Simulation summary

grain boundary diffusion of Mg along the Σ5 (310)[001] symmetric tilt grain boundary in fcc Cu by PBEsol (remark: the same calculation in r2SCAN missed its lab check) -> Em(Mg_Cu–V_Cu) along [001] 1.42 eV, Em(Mg_Cu–V_Cu) along [1-30] 1.48 eV, migration energy of the Mg interstitial or interstitialcy along [1-30] 1.53 eV
interfacial diffusion of Mg at the Cu(111)/TaN(0001) coincidence interface with N-terminated WC-type TaN, commensurate 4:3 interface supercell, rotated 30°, TaN strained -0.6%/-0.6% by r2SCAN (remark: this method missed its lab check; an idealized interface) -> Em(Mg_Cu–V_Cu) along [-101] 0.73 eV, Em(Mg_Cu–V_Cu) along [1-21] 0.73 eV
Mg diffusion along the coincidence-site-lattice interface between Cu(111) and Ru(0001), near-coincidence match 13:12, rotated through 16.1°, Ru layer strained in plane by -2.7% and -2.7% by r2SCAN (remark: this method missed its lab check; an idealized interface) -> Em(Mg_Cu–V_Cu) along [-101] 0.81 eV, Em(Mg_Cu–V_Cu) along [1-21] 0.81 eV
Mg diffusion along the coincidence interface of Cu(001) with TiN(001), commensurate 13:9 interface supercell, rotated 33.7°, TiN strained 1.5%/1.5% by PBEsol (remark: the same calculation in r2SCAN missed its lab check; an idealized interface) -> Em(Mg_Cu–V_Cu) along [110] 1.04 eV, Em(Mg_Cu–V_Cu) along [-110] 1.04 eV, migration energy of the Mg interstitial or interstitialcy along [110] 1.72 eV, migration energy of the Mg interstitial or interstitialcy along [-110] 1.72 eV